Calculated properties

* SnGe3 (space group R3m, rhombohedral), (11-20) slab, 8.3 Å film, hydrogen-capped: PBE electron affinity χ 3.68 eV
* tetragonal Al3Zr, neutral V_{Al} (site 1 of 3), 40-atom cell: LDA density of electronic states g(E) within roughly 0.4 eV on either side of the Fermi level 0.328 states/eV per atom